First-principles data

perovskite polymorph of LaLuO3, (001) film at +3% biaxial strain, space group P21/m, pseudocubic axes a ≤ b, single domain at 0 K and fixed strain by r2SCAN+rVV10 with PBEsol's Born charges and ε∞ (remark: not checked against measurements) → large-signal out-of-plane permittivity over ±1 MV/cm 25.5, induced OOP polarization at a bias field of 1 MV/cm 2.17 μC/cm², energy density ∫E dP on charging to 1 MV/cm along the surface normal 1.10 J/cm³
rutile-phase TiO2 containing 1 Sc and 1 Ta in place of Ti atoms per 16 formula units, lowest arrangement found, stress-free, space group Fmm2, the ideal rutile cell's axes a ≤ b, single domain at 0 K and fixed strain by DFT-LDA (remark: the same calculation in r2SCAN+rVV10 missed its lab check; functionals disagree on how polar it is; undoped rutile TiO2 comes out much too soft) → secant permittivity along b between ±1 MV/cm 189, change in polarization along b on applying 1 MV/cm 16.62 μC/cm², energy storage density at 1 MV/cm along b 6.60 J/cm³
Ruddlesden-Popper Sr3Ti2O7 with 4 Ca for Sr in 2 formula units, lowest arrangement found, stress-free, space group Cmc21, the ideal Ruddlesden-Popper cell's axes a ≤ b, single domain at 0 K and fixed strain by r2SCAN+rVV10 with PBEsol's Born charges and ε∞ (remark: this method missed its lab check; seems to include a switch that may be irreversible; the cell is polar, so this may be a frozen ferroelectric's response) → secant permittivity along b between ±1 MV/cm 179, induced polarization along b at 1 MV/cm (stiffer sense) 8.15 μC/cm², energy stored per unit volume in a 1 MV/cm field along the stiffer of the ±b directions 3.63 J/cm³, induced polarization ΔP at E = 1 MV/cm in the more polarizable sense of b 23.44 μC/cm², b-axis energy storage density (ESD) at 1 MV/cm in the softer sense 4.14 J/cm³
perovskite polymorph of CaZrO3, (001) film at -2% biaxial strain, space group P21/m, pseudocubic axes a ≤ b, single domain at 0 K and fixed strain by DFT-LDA (remark: not checked against measurements) → large-signal out-of-plane permittivity over ±1 MV/cm 33.7, induced OOP polarization at a bias field of 1 MV/cm 2.90 μC/cm², energy density ∫E dP on charging to 1 MV/cm along the surface normal 1.45 J/cm³
perovskite polymorph of SrTiO3, (111) film clamped to the lattice of CaRuO3, space group P-1, pseudocubic axes a ≤ b ≤ c, single domain at 0 K and fixed strain by r2SCAN+rVV10 with PBEsol's Born charges and ε∞ (remark: this method missed its lab check; omits the quantum motion that keeps real SrTiO3 non-polar) → large-signal out-of-plane permittivity over ±1 MV/cm 222, induced OOP polarization at a bias field of 1 MV/cm 19.55 μC/cm², energy density ∫E dP on charging to 1 MV/cm along the surface normal 7.36 J/cm³
SrTiO3 in the perovskite structure with 1 H_i and 1 Ti-site Sc per 8 f.u., lowest arrangement found, stress-free, space group P1, pseudocubic axes a ≤ b ≤ c, single domain at 0 K and fixed strain by DFT-LDA (remark: the same calculation in r2SCAN+rVV10 missed its lab check; the cell is polar, so this may be a frozen ferroelectric's response; omits the quantum motion that keeps real SrTiO3 non-polar) → secant permittivity along b between ±1 MV/cm 124, induced polarization along b at 1 MV/cm (stiffer sense) 9.96 μC/cm², energy stored per unit volume in a 1 MV/cm field along the stiffer of the ±b directions 3.97 J/cm³, induced polarization ΔP at E = 1 MV/cm in the more polarizable sense of b 11.84 μC/cm², b-axis energy storage density (ESD) at 1 MV/cm in the softer sense 4.52 J/cm³
perovskite SrZrO3, (001) film at +3% biaxial strain, space group Pnma, pseudocubic axes a ≤ b, single domain at 0 K and fixed strain by DFT-LDA (remark: not checked against measurements) → large-signal out-of-plane permittivity over ±1 MV/cm 29.7, induced OOP polarization at a bias field of 1 MV/cm 2.54 μC/cm², energy density ∫E dP on charging to 1 MV/cm along the surface normal 1.26 J/cm³
MgO/BeO superlattice (rock salt, (110) orientation), 2 and 1 cation planes in turn, stress-free, space group P21/m, pseudocubic axes a ≤ b, single domain at 0 K and fixed strain by DFT-LDA (remark: not checked against measurements; r2SCAN+rVV10 misses the rise in permittivity seen in real (Be,Mg)O films) → finite-field dielectric constant along the stacking direction between ±1 MV/cm 7.60, induced dipole moment per unit volume perpendicular to the layers at 1 MV/cm 0.58 μC/cm², dielectric energy density under a field of 1 MV/cm applied normal to the layers 0.29 J/cm³
rutile (100) TiO2/GeO2 SL, 5 and 1 cation planes in turn, stress-free, space group P2/m, the ideal rutile cell's axes, single domain at 0 K and fixed strain by DFT-LDA (remark: the same calculation in r2SCAN+rVV10 missed its lab check; undoped rutile TiO2 comes out much too soft) → finite-field dielectric constant along the stacking direction between ±1 MV/cm 61.9, induced dipole moment per unit volume perpendicular to the layers at 1 MV/cm 5.40 μC/cm², dielectric energy density under a field of 1 MV/cm applied normal to the layers 2.69 J/cm³
rutile-phase TiO2 containing 1 Ba and 2 Ta in place of Ti atoms per 16 formula units, lowest arrangement found, stress-free, space group P1, the ideal rutile cell's axes a ≤ b, single domain at 0 K and fixed strain by DFT (PBEsol) (remark: the same calculation in r2SCAN+rVV10 missed its lab check; the rutile cell is partly reconstructed; the rutile cell can't hold a distortion that may lower it; the cell is polar, so this may be a frozen ferroelectric's response; undoped rutile TiO2 comes out much too soft) → large-signal permittivity along c over ±1 MV/cm 154, field-induced polarization at 1 MV/cm along c (stiffer field polarity) 12.96 μC/cm², electrostatic energy density stored under a c-axis field of 1 MV/cm in the stiffer sense 6.16 J/cm³, field-induced polarisation along c at 1 MV/cm, softer sense 14.17 μC/cm², stored energy density W at E = 1 MV/cm (E ∥ c, softer sense) 7.05 J/cm³
rutile TiO2 with 1 Ga for Ti and 1 Ta for Ti in 16 formula units, lowest arrangement found, stress-free, space group Fmmm, the ideal rutile cell's axes a ≤ b, single domain at 0 K and fixed strain by DFT (PBEsol) (remark: the same calculation in r2SCAN+rVV10 missed its lab check; its symmetry isn't settled; undoped rutile TiO2 comes out much too soft) → secant permittivity along b between ±1 MV/cm 230, change in polarization along b on applying 1 MV/cm 20.24 μC/cm², energy storage density at 1 MV/cm along b 6.76 J/cm³
(Sc, H) co-doped rutile TiO2 (1 Ti-site Sc and 1 interstitial H in 8 f.u.), lowest arrangement found, stress-free, space group P1, the ideal rutile cell's axes a ≤ b, single domain at 0 K and fixed strain by DFT-LDA (remark: the same calculation in r2SCAN+rVV10 missed its lab check; undoped rutile TiO2 comes out much too soft) → large-signal permittivity along c over ±1 MV/cm 90.5, field-induced polarization at 1 MV/cm along c (stiffer field polarity) 7.89 μC/cm², electrostatic energy density stored under a c-axis field of 1 MV/cm in the stiffer sense 3.91 J/cm³, field-induced polarisation along c at 1 MV/cm, softer sense 7.96 μC/cm², stored energy density W at E = 1 MV/cm (E ∥ c, softer sense) 3.97 J/cm³
rutile TiO2:Be (1 Be_Ti + 1 Be_i per 8 f.u.), lowest arrangement found, stress-free, space group P1, the ideal rutile cell's axes a ≤ b, single domain at 0 K and fixed strain by r2SCAN+rVV10 with PBEsol's Born charges and ε∞ (remark: this method missed its lab check; the rutile cell is partly reconstructed; seems to include a switch that may be irreversible; the cell is polar, so this may be a frozen ferroelectric's response; undoped rutile TiO2 comes out much too soft) → secant permittivity along b between ±1 MV/cm 261, induced polarization along b at 1 MV/cm (stiffer sense) 18.10 μC/cm², energy stored per unit volume in a 1 MV/cm field along the stiffer of the ±b directions 7.61 J/cm³, induced polarization ΔP at E = 1 MV/cm in the more polarizable sense of b 27.90 μC/cm², b-axis energy storage density (ESD) at 1 MV/cm in the softer sense 7.52 J/cm³
perovskite polymorph of CaHfO3, (001) film at -3% biaxial strain, space group P21/m, pseudocubic axes a ≤ b, single domain at 0 K and fixed strain by r2SCAN+rVV10 with PBEsol's Born charges and ε∞ (remark: not checked against measurements) → large-signal out-of-plane permittivity over ±1 MV/cm 30.8, induced OOP polarization at a bias field of 1 MV/cm 2.64 μC/cm², energy density ∫E dP on charging to 1 MV/cm along the surface normal 1.32 J/cm³
Ce-alloyed SrTiO3 perovskite with 1 Ce on the Ti sublattice per 8 formula units, stress-free, space group R3, pseudocubic axes a ≤ b ≤ c, single domain at 0 K and fixed strain by DFT-LDA (remark: the same calculation in r2SCAN+rVV10 missed its lab check; the cell is polar, so this may be a frozen ferroelectric's response; omits the quantum motion that keeps real SrTiO3 non-polar) → large-signal permittivity along c over ±1 MV/cm 52.1, field-induced polarization at 1 MV/cm along c (stiffer field polarity) 3.95 μC/cm², electrostatic energy density stored under a c-axis field of 1 MV/cm in the stiffer sense 1.90 J/cm³, field-induced polarisation along c at 1 MV/cm, softer sense 5.10 μC/cm², stored energy density W at E = 1 MV/cm (E ∥ c, softer sense) 2.68 J/cm³
(Y, H) co-doped rutile TiO2 (1 Ti-site Y and 1 interstitial H in 8 f.u.), lowest arrangement found, stress-free, space group P1, the ideal rutile cell's axes a ≤ b, single domain at 0 K and fixed strain by DFT-LDA (remark: the same calculation in r2SCAN+rVV10 missed its lab check; undoped rutile TiO2 comes out much too soft) → large-signal permittivity along c over ±1 MV/cm 75.5, field-induced polarization at 1 MV/cm along c (stiffer field polarity) 6.47 μC/cm², electrostatic energy density stored under a c-axis field of 1 MV/cm in the stiffer sense 3.20 J/cm³, field-induced polarisation along c at 1 MV/cm, softer sense 6.73 μC/cm², stored energy density W at E = 1 MV/cm (E ∥ c, softer sense) 3.37 J/cm³